| Formula | Space group | Method | Remark | Result |
|---|---|---|---|---|
| ordered GaP0.75As0.25 | Amm2 | DFT (PBE) | - | cell volume per atom 21.5 Å³ per atom |
| InSrH3 | Pm-3m | SCAN | - | DOS near E_F (about ±0.2 eV) 0.319 states/eV per atom |
| zinc-blende Si0.5Sn0.5 | - | MS2 | - | cell volume per atom 27.1 Å³ per atom |
| HfP2S6 | Fdd2 | LAK | doubtful: it includes the strain energy of another functional's geometry | formation enthalpy -0.86 eV/atom |